Relaxed structures from a DFT study of Mg on Si's site next to a vacancy of C in SiC (P63mc)

They can include metastable forms and reference structures, such as a clean host or a free molecule. Learned potentials proposed many of the starting structures, and made any amorphous part.

A periodic cell (C199MgSi199, charge -1, net moment 1 μB), relaxed in HSE06:
399
Lattice="15.3638 0 0 -7.6819 13.3055 0 0 0 20.1123" pbc="T T T"
Si 9.219 0.001 -0.001
Si 12.29 0.001 -0.001
Si -1.537 2.662 -0.001
Si 7.683 2.662 -0.001
Si 10.755 2.661 -0.001
Si -3.073 5.321 0
Si 9.218 5.321 0
Si -4.609 7.981 0
Si -1.536 7.982 -0.001
Si 1.536 7.983 -0.001
Si 4.609 7.983 -0.001
Si 7.682 7.982 -0.001
Si -6.146 10.645 -0.002
Si -3.073 10.645 -0.002
Si 0.001 10.645 -0.002
Si 3.073 10.645 -0.001
Si 6.145 10.645 -0.002
C -0.001 0.002 1.882
C 3.073 0.004 1.88
C 6.146 0.002 1.882
C 9.219 0.002 1.884
C 12.29 0.002 1.884
C -1.537 2.663 1.884
C 1.535 2.665 1.879
C 4.611 2.665 1.879
C 7.683 2.663 1.884
C 10.755 2.662 1.885
C -3.073 5.323 1.886
C -0.001 5.325 1.883
C 3.073 5.326 1.881
C 6.147 5.325 1.883
C 9.218 5.323 1.886
C -4.609 7.982 1.885
C -1.536 7.984 1.884
C 1.536 7.985 1.885
C 4.609 7.985 1.885
C 7.682 7.984 1.884
C -6.146 10.645 1.883
C -3.072 10.645 1.883
C 0.001 10.645 1.882
C 3.073 10.645 1.885
C 6.144 10.645 1.882
Si 0 1.777 2.512
Si 3.073 1.781 2.506
Si 6.145 1.777 2.512
Si 9.218 1.775 2.515
Si 12.291 1.775 2.515
Si -1.536 4.436 2.515
Si 1.536 4.44 2.51
Si 4.609 4.44 2.51
Si 7.681 4.436 2.515
Si 10.755 4.436 2.515
Si -3.072 7.097 2.514
Si 0 7.098 2.514
Si 3.073 7.099 2.514
Si 6.145 7.098 2.514
Si 9.218 7.097 2.514
Si -4.609 9.758 2.509
Si -1.535 9.758 2.51
Si 1.536 9.759 2.515
Si 4.609 9.759 2.515
Si 7.68 9.758 2.51
Si -6.145 12.422 2.509
Si -3.073 12.422 2.509
Si 0.001 12.42 2.511
Si 3.073 12.42 2.515
Si 6.144 12.42 2.511
C 0 1.777 4.4
C 3.073 1.788 4.388
C 6.145 1.777 4.4
C 9.218 1.776 4.406
C 12.291 1.776 4.406
C -1.536 4.437 4.406
C 1.536 4.445 4.397
C 4.61 4.445 4.397
C 7.681 4.437 4.406
C 10.755 4.436 4.407
C -3.072 7.097 4.405
C -0.001 7.101 4.405
C 3.073 7.102 4.405
C 6.146 7.101 4.405
C 9.218 7.097 4.405
C -4.609 9.756 4.398
C -1.534 9.759 4.399
C 1.536 9.761 4.407
C 4.61 9.761 4.407
C 7.679 9.759 4.398
C -6.145 12.423 4.397
C -3.074 12.423 4.397
C 0.003 12.419 4.398
C 3.073 12.42 4.405
C 6.143 12.419 4.398
Si 3.073 0.015 5.016
Si 6.148 0.001 5.021
Si 9.218 0.001 5.028
Si 12.292 0.001 5.028
Si 15.361 0.001 5.021
Si -1.534 2.661 5.03
Si 1.537 2.671 5.02
Si 4.608 2.671 5.02
Si 7.679 2.661 5.03
Si 10.755 2.661 5.03
Si -3.072 5.323 5.029
Si 0 5.326 5.028
Si 3.073 5.327 5.026
Si 6.145 5.326 5.028
Si 9.217 5.323 5.029
Si -4.609 7.984 5.024
Si -1.537 7.987 5.026
Si 1.536 7.987 5.029
Si 4.61 7.987 5.029
Si 7.682 7.987 5.026
Si -6.145 10.648 5.011
Si -3.073 10.648 5.011
Si -0.002 10.649 5.028
Si 3.073 10.648 5.03
Si 6.148 10.649 5.028
C 3.073 0.045 6.89
C 9.219 0.001 6.911
C 12.291 0.001 6.911
C -1.534 2.661 6.914
C 1.535 2.681 6.891
C 4.61 2.68 6.891
C 7.68 2.661 6.914
C 10.755 2.661 6.914
C -3.073 5.323 6.914
C -0.003 5.33 6.911
C 3.073 5.331 6.91
C 6.148 5.33 6.911
C 9.218 5.323 6.914
C -4.609 7.983 6.91
C -1.54 7.989 6.912
C 1.534 7.989 6.914
C 4.611 7.989 6.914
C 7.686 7.989 6.912
C -3.069 10.64 6.893
C -0.007 10.649 6.917
C 3.073 10.648 6.916
C 6.152 10.649 6.917
C 9.214 10.64 6.893
C -1.531 13.301 6.892
C 7.676 13.301 6.892
Si -4.61 11.561 7.449
Si 1.511 0.912 7.545
Si 4.634 0.912 7.545
Si 7.678 0.883 7.547
Si 10.755 0.885 7.544
Si 13.831 0.883 7.547
Si 3.073 3.549 7.537
Si 9.216 3.546 7.544
Si 12.293 3.546 7.544
Si 0.003 3.553 7.546
Si 6.142 3.553 7.546
Si -1.538 6.214 7.542
Si 1.536 6.213 7.542
Si 4.61 6.213 7.542
Si 7.683 6.214 7.542
Si 10.755 6.208 7.542
Si -3.078 8.876 7.536
Si -0.004 8.876 7.543
Si 3.073 8.874 7.543
Si 6.149 8.876 7.543
Si 9.224 8.876 7.536
Si -1.553 11.54 7.541
Si 1.532 11.535 7.543
Si 4.614 11.535 7.543
Si 7.698 11.54 7.541
C 7.709 0.876 9.438
C 10.755 0.882 9.435
C 13.8 0.876 9.438
C 1.395 0.958 9.358
C 4.75 0.958 9.358
C 3.073 3.55 9.426
C 9.219 3.546 9.435
C 12.291 3.546 9.435
C -0.01 3.574 9.435
C 6.155 3.574 9.435
C -1.545 6.221 9.434
C 1.535 6.216 9.433
C 4.61 6.216 9.433
C 7.691 6.221 9.434
C 10.755 6.201 9.435
C -3.093 8.868 9.429
C -0.008 8.874 9.435
C 3.073 8.872 9.435
C 6.153 8.874 9.435
C 9.238 8.869 9.429
C -1.605 11.534 9.436
C 1.523 11.529 9.436
C 4.623 11.529 9.436
C 7.75 11.534 9.436
Si 0.009 0.026 10.045
Si 6.136 0.026 10.045
Si 1.53 2.643 10.036
Si 4.616 2.643 10.036
Si 3.073 5.315 10.05
Mg -4.609 13.178 9.967
Si 9.223 0 10.058
Si 12.286 0 10.058
Si -1.531 2.656 10.051
Si 7.676 2.656 10.051
Si 10.755 2.657 10.054
Si -0.005 5.33 10.055
Si 6.15 5.33 10.055
Si 9.217 5.317 10.056
Si 12.292 5.317 10.056
Si -1.54 7.99 10.06
Si 1.534 7.985 10.055
Si 4.611 7.985 10.055
Si 7.686 7.99 10.06
Si 10.755 7.966 10.061
Si -6.084 10.606 10.113
Si -3.134 10.606 10.113
Si -0.031 10.645 10.06
Si 3.073 10.643 10.056
Si 6.176 10.645 10.06
C -1.535 2.657 11.941
C 1.539 2.654 11.936
C 4.607 2.654 11.936
C 7.68 2.657 11.941
C 10.755 2.658 11.942
C -3.072 5.319 11.943
C 0 5.323 11.942
C 3.073 5.32 11.938
C 6.145 5.323 11.942
C 9.218 5.319 11.943
C -1.538 7.983 11.945
C 1.535 7.984 11.941
C 4.61 7.984 11.941
C 7.684 7.983 11.945
C 10.755 7.979 11.948
C -0.006 10.644 11.945
C 3.073 10.644 11.942
C 6.152 10.644 11.945
C -7.678 13.301 11.944
C -1.54 13.301 11.944
C 1.538 13.301 11.945
C 4.608 13.301 11.945
C -3.075 10.636 11.982
C 9.22 10.636 11.982
C -4.609 13.277 12.084
Si 3.073 1.738 12.562
Si 0.009 1.768 12.565
Si 6.137 1.768 12.565
Si 9.215 1.771 12.568
Si 12.294 1.771 12.568
Si -1.533 4.43 12.567
Si 1.539 4.422 12.562
Si 4.607 4.422 12.562
Si 7.679 4.43 12.567
Si 10.755 4.431 12.569
Si -3.072 7.091 12.574
Si 0.001 7.093 12.57
Si 3.073 7.092 12.567
Si 6.145 7.093 12.57
Si 9.218 7.091 12.574
Si -4.609 9.751 12.6
Si -1.534 9.754 12.583
Si 1.534 9.758 12.568
Si 4.611 9.758 12.568
Si 7.68 9.754 12.583
Si -6.129 12.429 12.597
Si -3.089 12.429 12.597
Si -0.008 12.423 12.57
Si 3.073 12.418 12.573
Si 6.154 12.423 12.57
C 0.001 1.77 14.465
C 3.073 1.783 14.474
C 6.144 1.77 14.465
C 9.218 1.772 14.463
C 12.291 1.772 14.463
C -1.536 4.432 14.462
C 1.536 4.434 14.459
C 4.61 4.434 14.459
C 7.682 4.432 14.462
C 10.755 4.433 14.462
C -3.072 7.093 14.466
C 0 7.094 14.463
C 3.073 7.095 14.46
C 6.145 7.094 14.463
C 9.218 7.093 14.466
C -4.609 9.752 14.485
C -1.532 9.75 14.474
C 1.537 9.756 14.462
C 4.609 9.756 14.462
C 7.677 9.75 14.473
C -6.163 12.405 14.495
C -3.055 12.405 14.495
C 0.003 12.416 14.465
C 3.073 12.417 14.465
C 6.143 12.416 14.465
Si -1.533 2.657 15.081
Si 1.54 2.659 15.082
Si 4.605 2.659 15.082
Si 7.678 2.657 15.081
Si 10.755 2.658 15.082
Si -3.072 5.318 15.083
Si 0.002 5.318 15.08
Si 3.073 5.318 15.078
Si 6.143 5.318 15.08
Si 9.217 5.318 15.083
Si -1.534 7.979 15.087
Si 1.537 7.982 15.081
Si 4.609 7.982 15.081
Si 7.68 7.979 15.087
Si 10.755 7.979 15.092
Si -3.067 10.642 15.098
Si 0.002 10.644 15.086
Si 3.073 10.643 15.082
Si 6.144 10.644 15.086
Si 9.213 10.642 15.098
Si -4.609 13.303 15.072
Si -1.534 13.302 15.092
Si 1.536 13.304 15.083
Si 4.609 13.304 15.083
Si 7.679 13.302 15.092
C 6.15 0.001 16.979
C 9.219 0 16.971
C 12.29 0 16.971
C 15.359 0.001 16.978
C -1.537 2.66 16.97
C 1.534 2.661 16.972
C 4.611 2.661 16.972
C 7.683 2.66 16.97
C 10.755 2.66 16.969
C -3.073 5.32 16.97
C 0 5.321 16.968
C 3.073 5.321 16.967
C 6.146 5.321 16.968
C 9.218 5.32 16.97
C -1.536 7.98 16.973
C 1.537 7.982 16.969
C 4.609 7.982 16.969
C 7.682 7.98 16.973
C 10.755 7.978 16.977
C -3.072 10.638 16.982
C 0.001 10.644 16.973
C 3.073 10.643 16.97
C 6.144 10.644 16.973
C 9.217 10.638 16.982
C -4.609 13.304 16.97
Si 1.537 0.886 17.597
Si 4.608 0.886 17.597
Si 7.683 0.887 17.601
Si 10.755 0.886 17.598
Si 13.826 0.887 17.601
Si 0 3.547 17.597
Si 3.073 3.546 17.596
Si 6.146 3.547 17.597
Si 9.218 3.546 17.597
Si 12.291 3.546 17.597
Si -1.536 6.206 17.598
Si 1.536 6.208 17.595
Si 4.609 6.208 17.595
Si 7.681 6.206 17.598
Si 10.755 6.205 17.6
Si -3.073 8.867 17.604
Si 0 8.869 17.598
Si 3.073 8.869 17.597
Si 6.145 8.869 17.598
Si 9.218 8.867 17.604
Si -4.609 11.532 17.6
Si -1.536 11.532 17.601
Si 1.537 11.531 17.598
Si 4.609 11.531 17.598
Si 7.681 11.532 17.601
C 1.536 0.888 19.49
C 4.61 0.888 19.49
C 7.684 0.888 19.492
C 10.755 0.888 19.49
C 13.826 0.888 19.492
C -0.002 3.549 19.489
C 3.073 3.55 19.488
C 6.147 3.549 19.489
C 9.219 3.548 19.49
C 12.29 3.548 19.49
C -1.537 6.208 19.49
C 1.536 6.21 19.488
C 4.61 6.21 19.488
C 7.683 6.208 19.49
C 10.755 6.207 19.492
C -3.073 8.868 19.494
C 0 8.87 19.49
C 3.073 8.871 19.49
C 6.145 8.87 19.49
C 9.218 8.868 19.494
C -4.609 11.532 19.492
C -1.535 11.531 19.492
C 1.537 11.532 19.49
C 4.608 11.532 19.49
C 7.681 11.531 19.492
Si 0 0.002 20.11
Si 3.073 0.002 20.109
Si 6.146 0.002 20.11
Si 1.536 2.662 20.108
Si 4.61 2.662 20.108
Si -0.001 5.322 20.11
Si 3.073 5.323 20.108
Si 6.146 5.322 20.11

A periodic cell (C199MgSi199, charge +1, net moment 1 μB), relaxed in DD-r2SCAN (15.1% exact exchange):
399
Lattice="15.3472 0 0 -7.6736 13.291 0 0 0 20.0951" pbc="T T T"
C 0 0.001 1.884
C 3.07 0.002 1.882
C 6.139 0.002 1.882
C 9.208 0 1.88
C 12.278 0.003 1.887
C -1.533 2.661 1.883
C 1.536 2.661 1.883
C 4.604 2.661 1.882
C 7.67 2.662 1.879
C 10.742 2.662 1.884
C -3.07 5.323 1.88
C 0.001 5.32 1.883
C 3.07 5.319 1.883
C 6.138 5.319 1.883
C 9.206 5.321 1.879
C -4.608 7.98 1.874
C -1.531 7.98 1.875
C 1.535 7.977 1.883
C 4.604 7.977 1.884
C 7.672 7.978 1.883
C -6.14 10.636 1.882
C -3.07 10.635 1.881
C 0.001 10.636 1.882
C 3.07 10.636 1.885
C 6.138 10.635 1.884
Si 0.007 1.771 2.487
Si 3.074 1.772 2.507
Si 6.138 1.773 2.508
Si 9.2 1.772 2.495
Si 12.275 1.775 2.488
Si -1.536 4.441 2.49
Si 1.538 4.435 2.506
Si 4.605 4.433 2.509
Si 7.672 4.434 2.508
Si 10.739 4.441 2.503
Si -3.07 7.105 2.497
Si -0.001 7.096 2.507
Si 3.07 7.092 2.51
Si 6.139 7.091 2.51
Si 9.208 7.093 2.508
Si -4.604 9.75 2.508
Si 1.534 9.75 2.51
Si 4.604 9.748 2.51
Si 7.674 9.748 2.51
Si -1.534 9.751 2.507
Si -6.135 12.404 2.507
Si -3.068 12.406 2.509
Si -0.002 12.406 2.508
Si 3.066 12.406 2.509
Si 6.139 12.403 2.507
C 0.011 1.769 4.406
C 3.07 1.772 4.4
C 6.136 1.773 4.4
C 9.194 1.768 4.384
C 12.278 1.777 4.416
C -1.536 4.44 4.408
C 1.536 4.432 4.4
C 4.603 4.432 4.402
C 7.672 4.433 4.4
C 10.741 4.441 4.391
C -3.07 7.111 4.37
C -0.002 7.09 4.401
C 3.069 7.091 4.402
C 6.138 7.091 4.402
C 9.208 7.093 4.4
C 1.535 9.75 4.402
C 4.604 9.75 4.403
C -4.605 9.753 4.398
C -1.533 9.753 4.398
C 7.673 9.75 4.402
C -6.138 12.408 4.4
C -3.069 12.408 4.4
C 0 12.407 4.4
C 3.071 12.411 4.404
C 6.139 12.408 4.403
Si -1.517 2.661 4.873
Si 3.073 0 5.021
Si 6.138 0.001 5.022
Si 9.204 0 5.02
Si 1.551 2.666 5.011
Si 4.606 2.661 5.02
Si 7.665 2.663 5.02
Si 10.72 2.675 4.984
Si 0.008 5.324 5.014
Si 3.074 5.321 5.02
Si 6.138 5.32 5.023
Si 9.204 5.322 5.023
Si -3.084 5.354 5.022
Si -4.604 7.982 5.021
Si -1.54 7.982 5.019
Si 1.534 7.977 5.02
Si 4.605 7.976 5.022
Si 7.674 7.976 5.023
Si -6.138 10.633 5.021
Si -3.069 10.635 5.021
Si -0.001 10.635 5.022
Si 3.069 10.633 5.021
Si 6.139 10.629 5.021
Si 4.605 13.284 5.018
Si 7.678 13.278 5.013
C 10.555 2.553 6.826
C -3.072 5.437 6.836
C 0.013 0.007 6.899
C 3.073 -0.001 6.906
C 6.137 0 6.906
C 12.284 0.022 6.904
C 1.537 2.645 6.898
C 4.598 2.656 6.905
C 7.651 2.657 6.905
C -0.018 5.303 6.898
C 3.066 5.316 6.907
C 6.135 5.32 6.908
C 9.204 5.321 6.905
C -4.614 7.991 6.904
C -1.527 7.992 6.903
C 1.531 7.973 6.906
C 4.603 7.977 6.907
C 7.671 7.979 6.907
C -6.14 10.641 6.905
C -3.069 10.636 6.905
C 0 10.636 6.906
C 3.07 10.638 6.907
C 6.14 10.637 6.907
C 1.522 13.28 6.905
Si 1.553 0.876 7.545
Si 4.607 0.885 7.539
Si 7.666 0.888 7.541
Mg 12.44 3.466 7.488
Si 3.083 3.551 7.543
Si 6.128 3.55 7.541
Si -1.565 6.214 7.527
Si 1.541 6.205 7.544
Si 4.605 6.206 7.539
Si 7.673 6.207 7.538
Si 10.756 6.202 7.527
Si -3.073 8.862 7.534
Si -0.002 8.865 7.539
Si 3.072 8.858 7.541
Si 6.139 8.858 7.539
Si 9.207 8.863 7.537
Si -4.6 11.517 7.538
Si -1.536 11.519 7.538
Si 1.53 11.511 7.544
Si 4.61 11.507 7.548
Si 7.677 11.505 7.544
Si 13.839 0.798 7.573
Si 10.728 0.861 7.562
Si 0.098 3.575 7.569
Si 9.178 3.563 7.552
C 1.54 0.881 9.427
C 4.605 0.885 9.427
C 7.673 0.885 9.428
C 10.739 0.88 9.435
C 13.82 0.887 9.43
C -0.008 3.53 9.424
C 3.067 3.542 9.427
C 6.137 3.544 9.428
C 9.209 3.541 9.432
C -1.542 6.198 9.419
C 1.531 6.198 9.426
C 4.601 6.201 9.427
C 7.672 6.202 9.427
C 10.746 6.196 9.422
C -3.07 8.859 9.424
C -0.002 8.858 9.427
C 3.068 8.859 9.427
C 6.138 8.861 9.427
C 9.208 8.859 9.426
C -4.603 11.517 9.426
C -1.535 11.518 9.426
C 1.533 11.516 9.429
C 4.605 11.518 9.429
C 7.675 11.518 9.428
C 12.285 3.515 9.558
Si -0.014 5.326 10.046
Si 9.213 5.317 10.048
Si -1.54 7.969 10.046
Si 1.531 7.975 10.05
Si 7.675 7.973 10.05
Si 10.745 7.965 10.045
Si -3.068 10.628 10.049
Si 1.542 2.646 10.057
Si 4.607 2.656 10.052
Si 7.675 2.658 10.053
Si 10.756 2.662 10.067
Si 13.79 2.661 10.088
Si 3.069 5.316 10.053
Si 6.139 5.317 10.051
Si 12.273 5.288 10.051
Si 4.604 7.973 10.051
Si -6.134 10.626 10.051
Si -0.003 10.629 10.051
Si 3.066 10.63 10.053
Si 6.14 10.629 10.054
Si -7.659 13.284 10.06
Si -4.596 13.284 10.053
Si -1.534 13.288 10.051
Si 1.529 13.288 10.057
Si 4.594 13.287 10.057
C 12.28 0.001 11.933
C 1.535 2.655 11.933
C 4.603 2.657 11.933
C 7.671 2.656 11.935
C -3.071 5.321 11.944
C -0.003 5.31 11.927
C 3.068 5.315 11.932
C 6.138 5.315 11.932
C 9.208 5.315 11.932
C -4.604 7.973 11.931
C -1.536 7.972 11.93
C 1.534 7.972 11.931
C 4.604 7.974 11.932
C 7.673 7.973 11.932
C -6.138 10.631 11.932
C -3.07 10.63 11.931
C -0.001 10.63 11.932
C 3.069 10.632 11.933
C 6.139 10.632 11.933
C -7.671 13.289 11.936
C -4.603 13.289 11.933
C -1.535 13.289 11.933
C 1.532 13.288 11.936
C -1.518 2.645 11.961
C 10.728 2.648 11.954
Si 0.006 1.767 12.578
Si 3.072 1.77 12.563
Si 6.138 1.771 12.563
Si 9.203 1.769 12.573
Si 12.274 1.774 12.57
Si -1.54 4.428 12.567
Si 1.533 4.429 12.561
Si 4.605 4.43 12.562
Si 7.674 4.429 12.562
Si 10.743 4.427 12.565
Si -3.071 7.086 12.565
Si -0.003 7.087 12.559
Si 3.069 7.088 12.561
Si 6.139 7.087 12.561
Si 9.209 7.086 12.56
Si -4.603 9.742 12.56
Si -1.536 9.743 12.56
Si 1.533 9.745 12.562
Si 4.604 9.745 12.563
Si 7.675 9.744 12.562
Si -6.136 12.4 12.564
Si -3.068 12.401 12.562
Si -0.002 12.402 12.563
Si 3.067 12.404 12.563
Si 6.14 12.403 12.564
C 1.534 4.429 14.45
C -0.001 7.086 14.449
C 3.069 7.088 14.45
C -4.604 9.746 14.45
C -1.535 9.745 14.45
C 0.005 1.768 14.462
C 3.07 1.771 14.451
C 6.137 1.771 14.452
C 9.203 1.769 14.459
C 12.277 1.77 14.458
C -1.534 4.429 14.455
C 4.603 4.43 14.45
C 7.673 4.429 14.451
C 10.742 4.429 14.455
C -3.07 7.09 14.454
C 6.138 7.088 14.45
C 9.208 7.088 14.45
C 1.535 9.746 14.45
C 4.604 9.746 14.451
C 7.673 9.746 14.451
C -6.138 12.403 14.451
C -3.07 12.404 14.451
C -0.001 12.403 14.452
C 3.069 12.405 14.452
C 6.139 12.405 14.452
Si 3.07 -0.001 15.071
Si 6.138 -0.001 15.072
Si 12.277 -0.001 15.074
Si -1.534 2.657 15.074
Si 1.537 2.657 15.075
Si 4.604 2.658 15.072
Si 7.671 2.658 15.074
Si 10.74 2.657 15.073
Si -3.071 5.317 15.072
Si -0.001 5.316 15.072
Si 3.069 5.316 15.071
Si 6.139 5.316 15.071
Si 9.208 5.316 15.072
Si -4.605 7.974 15.072
Si -1.536 7.974 15.071
Si 1.534 7.973 15.07
Si 4.604 7.974 15.071
Si 7.674 7.973 15.071
Si -6.138 10.631 15.071
Si -3.07 10.631 15.07
Si -0.001 10.631 15.071
Si 3.069 10.632 15.071
Si 6.139 10.632 15.072
Si -7.672 13.288 15.076
Si 1.533 13.29 15.074
C 0 -0.001 16.959
C 3.069 0 16.955
C 6.138 0 16.955
C 9.208 -0.001 16.958
C 12.278 -0.001 16.958
C -1.534 2.658 16.958
C 1.536 2.659 16.958
C 4.604 2.659 16.956
C 7.672 2.659 16.958
C 10.742 2.658 16.958
C -3.07 5.317 16.956
C 0.001 5.317 16.956
C 3.069 5.317 16.955
C 6.138 5.317 16.955
C 9.207 5.317 16.956
C -4.605 7.975 16.955
C -1.534 7.975 16.955
C 1.535 7.975 16.954
C 4.604 7.975 16.955
C 7.673 7.975 16.955
C -6.139 10.633 16.955
C -3.07 10.633 16.954
C 0 10.633 16.954
C 3.069 10.633 16.955
C 6.138 10.633 16.956
Si 1.535 0.886 17.582
Si 4.604 0.887 17.582
Si 7.673 0.886 17.582
Si 10.742 0.886 17.582
Si 13.812 0.886 17.582
Si 0.001 3.545 17.581
Si 3.07 3.546 17.583
Si 6.138 3.546 17.582
Si 9.207 3.545 17.582
Si 12.277 3.545 17.581
Si -1.535 6.204 17.581
Si 1.535 6.204 17.582
Si 4.604 6.203 17.582
Si 7.673 6.203 17.582
Si 10.742 6.203 17.581
Si -3.07 8.861 17.581
Si 0 8.861 17.581
Si 3.069 8.861 17.582
Si 6.138 8.861 17.582
Si 9.207 8.861 17.581
Si -4.604 11.519 17.582
Si -1.535 11.519 17.581
Si 1.534 11.518 17.582
Si 4.604 11.519 17.583
Si 7.674 11.518 17.583
C 1.535 0.887 19.474
C 4.604 0.888 19.473
C 7.673 0.887 19.473
C 10.743 0.887 19.474
C 13.812 0.887 19.475
C 0.001 3.546 19.474
C 3.07 3.546 19.474
C 6.137 3.547 19.473
C 9.208 3.546 19.474
C 12.278 3.546 19.474
C -1.534 6.205 19.472
C 1.535 6.204 19.474
C 4.604 6.204 19.473
C 7.672 6.205 19.473
C 10.742 6.204 19.472
C -3.07 8.862 19.471
C 0.002 8.863 19.471
C 3.069 8.862 19.474
C 6.138 8.862 19.474
C 9.206 8.863 19.471
C -4.605 11.52 19.473
C -1.535 11.52 19.472
C 1.535 11.519 19.473
C 4.604 11.52 19.475
C 7.673 11.52 19.474
Si 0.001 0 20.088
Si 3.071 0 20.091
Si 6.139 0.001 20.091
Si 9.207 0 20.089
Si 12.277 0.001 20.089
Si -1.535 2.66 20.083
Si 1.537 2.66 20.088
Si 4.605 2.66 20.091
Si 7.671 2.66 20.089
Si 10.742 2.66 20.087
Si -3.07 5.321 20.087
Si 0 5.32 20.088
Si 3.07 5.319 20.092
Si 6.138 5.319 20.092
Si 9.207 5.32 20.09
Si -4.606 7.978 20.088
Si -1.533 7.979 20.087
Si 1.535 7.977 20.092
Si 4.604 7.976 20.092
Si 7.673 7.977 20.092
Si -6.139 10.633 20.091
Si -3.069 10.634 20.091
Si 0 10.634 20.091
Si 3.068 10.634 20.092
Si 6.139 10.633 20.092
